First-principles data

tetragonal ZnScGaS4 [I-4] by r2SCAN, at 300 K with vibrations => vibrationally corrected r²SCAN volume at room temperature 22.91 Å3/atom
rhombohedral La2NiOs3 [R-3m] by r2SCAN, at 300 K with vibrations => vibrationally corrected r²SCAN volume at room temperature 18.74 Å3/atom
L12 Cu3Zn by r2SCAN, at 300 K with vibrations => vibrationally corrected r²SCAN volume at room temperature 12.10 Å3/atom
tetragonal RhTiSbO6 [P42nm] by r2SCAN, at 300 K with vibrations => vibrationally corrected r²SCAN volume at room temperature 11.02 Å3/atom